DFT results

Task: estimate the HSE06 result for MgPtGa (P-62m) (remark: doubtful: it includes the strain energy of another functional's geometry).
Answer: total energy with respect to the I4mm structure -81.19 meV per atom

Task: estimate the WC result for TiNbSb (P4/nmm) (remark: doubtful: it includes the strain energy of another functional's geometry).
Answer: total energy with respect to the I4mm structure 14.19 meV per atom

Q: What does vdW-DF give for HfTiAg (P4/mmm) (remark: doubtful: it includes the strain energy of another functional's geometry)?
A: The total energy with respect to the I4mm structure is 3.20 meV per atom.